[PBEsol] Pb2TiSnO6 (Amm2), neutral oxygen vacancy (VO) (site 4 of 5), 30-atom cell: mean outward shift of the defect site's first shell of neighbours = -0.309 Å, largest shift of a host atom = 0.314 Å
[BLYP] Si5C (I-4m2), boron at the carbon position (BC), 1 in 5 (remark: doubtful: it includes the strain energy of another functional's geometry): substitution energy = -0.61 eV
[PBEsol] Si2CGe (Pmn21), (100) surface plane, 10.1 Å film: ionization energy = 4.90 eV
[PBEsol] Ge3Si3N8 (Imm2): lattice constant a = 5.636 Å, lattice constant b = 5.660 Å, lattice constant c = 7.993 Å, density = 5.394 g/cm³, mean distance to the nearest neighbour = 1.856 Å, mean distance from Ge to its 4 nearest neighbours = 1.929 Å
[SCAN] NbSnPtSe2S4, freestanding sheet (remark: doubtful): work function = 4.77 eV
[PBEsol] Pb2SnSe3 (P-3m1), (11-20) surface plane, 4.3 Å film: mean distance to the nearest neighbour = 2.773 Å, distance between the film's outermost nuclei = 2.055 Å, shortest distance between two atoms = 2.724 Å
[MACE-MPA-0 (machine-learned potential)] NaOH (Pbcm), neutral O vacancy, 24-atom cell, from the pure elements: defect formation energy = 4.10 eV
[PET-OMat-S (machine-learned potential)] Ga3P2As (I-4m2): energy of formation = -0.38 eV/atom